{"formula": "ordered Na₀.₇₅Li₀.₂₅Br", "sg": "Pm-3m", "xc": "DFT-PBE", "speed of sound (shear waves, polycrystal) [km/s]": 1.962, "Debye characteristic temperature from elastic data [K]": 218.9}
{"formula": "Hf4C3N", "sg": "Pm-3m", "xc": "DFT-PBEsol", "speed of sound (shear waves, polycrystal) [km/s]": 3.957, "Debye characteristic temperature from elastic data [K]": 567.8}
{"formula": "IrRh3", "sg": "Pm-3m", "xc": "PET-OMAD-S (machine-learned potential)", "speed of sound (shear waves, polycrystal) [km/s]": 3.585, "Debye characteristic temperature from elastic data [K]": 494.9}
{"formula": "NaInSe₂", "sg": "R-3m", "case": "ε_biax = +1.2% in the (0001) plane", "xc": "DFT-PBEsol", "speed of sound (shear waves, polycrystal) [km/s]": 2.171, "Debye characteristic temperature from elastic data [K]": 248.3}
{"formula": "CdS", "sg": "P63/mmc", "xc": "DFT-PBEsol", "speed of sound (shear waves, polycrystal) [km/s]": 1.656, "Debye characteristic temperature from elastic data [K]": 205.6, "measured": "CdS (P63mc): transverse speed of sound = 1.8 km/s (300 K); CdS (wurtzite, P63mc): Debye temperature = 219 K (0 K)"}
{"formula": "ordered Ge₀.₂₅Si₀.₇₅", "sg": "P-4m2", "case": "ε_biax = +3.6% in the (110) plane", "xc": "DFT-PBEsol", "speed of sound (shear waves, polycrystal) [km/s]": 4.250, "Debye characteristic temperature from elastic data [K]": 502.4}
{"formula": "L12 PdPt₃", "xc": "DFT-PBEsol", "speed of sound (shear waves, polycrystal) [km/s]": 1.936, "Debye characteristic temperature from elastic data [K]": 264.7}
{"formula": "Mg2SiGeO6", "sg": "R3", "xc": "rigid-ion Morse (force field)", "speed of sound (shear waves, polycrystal) [km/s]": 4.559, "Debye characteristic temperature from elastic data [K]": 714.0}
{"formula": "B1 ZnSe", "xc": "DFT-PBEsol", "speed of sound (shear waves, polycrystal) [km/s]": 2.427, "Debye characteristic temperature from elastic data [K]": 306.0, "measured": "ZnSe (F-43m): transverse speed of sound = 2.46 km/s, Debye temperature = 270 K (calorimetric, T to 0 limit, from fit to heat capacity data)"}
{"formula": "RhPt₃", "sg": "Pm-3m", "xc": "PET-OMAD-S (machine-learned potential)", "speed of sound (shear waves, polycrystal) [km/s]": 2.086, "Debye characteristic temperature from elastic data [K]": 285.9}
{"formula": "GaBAs₂", "sg": "R3m", "case": "ε_biax = +1.6% in the (0001) plane", "xc": "DFT-PBEsol", "speed of sound (shear waves, polycrystal) [km/s]": 3.443, "Debye characteristic temperature from elastic data [K]": 428.5}
{"formula": "ordered K₀.₅Na₀.₅F", "sg": "P4/mmm", "xc": "DFT-PBEsol", "speed of sound (shear waves, polycrystal) [km/s]": 2.914, "Debye characteristic temperature from elastic data [K]": 382.4}
{"formula": "YSc3B8", "sg": "P6/mmm", "xc": "DFT-PBEsol", "speed of sound (shear waves, polycrystal) [km/s]": 6.730, "Debye characteristic temperature from elastic data [K]": 1007}
{"formula": "NaAg₃Cl₄", "sg": "Pm-3m", "xc": "DFT-PBEsol", "speed of sound (shear waves, polycrystal) [km/s]": 1.485, "Debye characteristic temperature from elastic data [K]": 183.0}
{"formula": "Li₃Cu", "sg": "Pm-3m", "xc": "PET-OMAD-S (machine-learned potential)", "speed of sound (shear waves, polycrystal) [km/s]": 2.248, "Debye characteristic temperature from elastic data [K]": 304.2}
{"formula": "Ca₆AsP₂I₃", "sg": "C2/m", "xc": "PET-OMAD-S (machine-learned potential)", "speed of sound (shear waves, polycrystal) [km/s]": 2.376, "Debye characteristic temperature from elastic data [K]": 255.4}
{"formula": "ordered Zn₀.₂₅Hg₀.₇₅Te", "sg": "P-43m", "xc": "DFT-PBEsol", "speed of sound (shear waves, polycrystal) [km/s]": 1.439, "Debye characteristic temperature from elastic data [K]": 150.2}
{"formula": "BaPbW2O8", "sg": "I-4", "xc": "PET-OMAD-S (machine-learned potential)", "speed of sound (shear waves, polycrystal) [km/s]": 1.728, "Debye characteristic temperature from elastic data [K]": 231.0}
{"formula": "Zr₃ScN₄", "sg": "Pm-3m", "xc": "DFT-PBEsol", "speed of sound (shear waves, polycrystal) [km/s]": 4.993, "Debye characteristic temperature from elastic data [K]": 726.9}
{"formula": "Cs3RbH4", "sg": "Pm-3m", "xc": "PET-OMAD-S (machine-learned potential)", "speed of sound (shear waves, polycrystal) [km/s]": 1.464, "Debye characteristic temperature from elastic data [K]": 155.1}
{"formula": "ordered HgSe₀.₇₅S₀.₂₅", "sg": "P-43m", "xc": "DFT-PBEsol", "speed of sound (shear waves, polycrystal) [km/s]": 1.348, "Debye characteristic temperature from elastic data [K]": 148.9}
{"formula": "Sr₂H₂BrCl", "sg": "P4mm", "xc": "PET-OMAD-S (machine-learned potential)", "speed of sound (shear waves, polycrystal) [km/s]": 2.269, "Debye characteristic temperature from elastic data [K]": 277.3}
{"formula": "Zr₄CN₃", "sg": "Pm-3m", "xc": "PET-OMAD-S (machine-learned potential)", "speed of sound (shear waves, polycrystal) [km/s]": 4.418, "Debye characteristic temperature from elastic data [K]": 637.4}
{"formula": "ordered Cs₀.₂₅K₀.₇₅F", "sg": "Pm-3m", "xc": "DFT-PBE", "speed of sound (shear waves, polycrystal) [km/s]": 2.126, "Debye characteristic temperature from elastic data [K]": 250.1}
{"formula": "L10 PdAu", "sg": "P4/mmm", "xc": "DFT (LDA)", "speed of sound (shear waves, polycrystal) [km/s]": 1.820, "Debye characteristic temperature from elastic data [K]": 246.2}
{"formula": "ordered YSe₀.₇₅S₀.₂₅", "sg": "Pm-3m", "xc": "PET-OMAD-S (machine-learned potential)", "speed of sound (shear waves, polycrystal) [km/s]": 2.277, "Debye characteristic temperature from elastic data [K]": 270.5}
{"formula": "ZnCdC₂O₆", "sg": "R-3", "xc": "DFT-PBEsol", "speed of sound (shear waves, polycrystal) [km/s]": 3.042, "Debye characteristic temperature from elastic data [K]": 466.0}
{"formula": "Ga2AlAs3", "sg": "P3m1", "xc": "DFT-PBEsol", "speed of sound (shear waves, polycrystal) [km/s]": 2.972, "Debye characteristic temperature from elastic data [K]": 346.7}
{"formula": "ordered ZnS₀.₅Te₀.₅", "sg": "R3m", "case": "ε_biax = +0.75% in the (0001) plane", "xc": "DFT-PBEsol", "speed of sound (shear waves, polycrystal) [km/s]": 2.313, "Debye characteristic temperature from elastic data [K]": 267.8}
{"formula": "ZrAl", "sg": "P4/mmm", "xc": "DFT-PBEsol", "speed of sound (shear waves, polycrystal) [km/s]": 3.354, "Debye characteristic temperature from elastic data [K]": 418.3}
{"formula": "CuAu-ordered In₀.₅Ga₀.₅P", "xc": "DFT-PBEsol", "speed of sound (shear waves, polycrystal) [km/s]": 2.978, "Debye characteristic temperature from elastic data [K]": 348.7}
{"formula": "GaBAsSb", "sg": "R3m", "case": "ε_biax = +1.6% in the (0001) plane", "xc": "DFT-PBEsol", "speed of sound (shear waves, polycrystal) [km/s]": 3.183, "Debye characteristic temperature from elastic data [K]": 380.3}